DFT results

| compound | system | method | remark | molecular adsorption energy (negative if bound) [eV] |
|---|---|---|---|---|
| bare Mo(110) | HfCl4 adsorbed on a full inhibitor layer of pyridine (bound by pyridine → C5H4N* + ½ H2; 4.6 per nm²), 1.54 nm² cell | optB88-vdW//r2SCAN+rVV10 | not checked against measurements | -0.48 |
| clean W(110) | bis(ethylbenzene)molybdenum adsorbed on a full inhibitor layer of pyridine (bound by pyridine → C5H4N* + ½ H2; 4.7 per nm²), less one molecule per cell,, surface cell area 1.48 nm² | rev-vdW-DF2//r2SCAN+rVV10 | not checked against measurements; a structure isn't fully relaxed | -1.15 |